First-principles data

Rb₂TeO₂F₄ [C2/m]; DFT (r2SCAN); formation energy per atom -2.24 eV per atom
Cs3RbBr4 [I4/mmm], neutral O interstitial, 32-atom cell, from the pure elements; DFT (PBEsol); E_form 0.96 eV
CrRh2 [I41/amd], (001) surface, 11.3 Å film; DFT (PBEsol); magnetization M 0.54 μB per atom
CsScS₂(11-20) surface [R3m], thickness t = 13.4 Å; r²SCAN+rVV10+SOC; conduction band minimum below the vacuum level 2.00 eV
Pt₃Ag₂(10-11) surface [R-3m], thickness t = 9.6 Å; DFT (PBEsol); WF 5.15 eV
Ag5ZnIn [P4/mmm], neutral Zn vacancy, 28-atom cell; hybrid DFT (HSE06); N(E) within ~0.4 eV of E_F 0.287 states/eV per atom
CuTa₂O₆(100) surface [P-1], thickness t = 3.6 Å; r²SCAN+rVV10 (remark: not the ground state; doubtful: it includes the strain energy of another functional's geometry); specific surface energy 0.91 J m-2
V₄MnIr₅ [P4/mmm]; DFT (r2SCAN); N(E) within ~0.4 eV of E_F 0.859 states/eV per atom; spin polarization near E_F 5.10 %
MoBr3 [Pmmn], Se substituting for Br (site 1 of 4), 1 in 24; HISS; calculated largest energy gap near the Fermi level 2.055 eV; calculated E_LUMO − E_HOMO 2.055 eV; net spin magnetisation per cell 1 μ_B; maximum local spin moment 2.276 μ_B
MgRuO₄ [P2/c]; HSE03; calculated bandgap energy 0.00 eV
BaZn2AlGe [I4mm], (100) surface, 13.3 Å film; hybrid DFT (HSE06); WF 3.25 eV
H₆AlO₄I [C2/c], Te-on-I substitution (Te_{I}), sublattice concentration 1/4; SOGGA; net spin magnetisation per cell 1 μ_B; maximum local spin moment 0.435 μ_B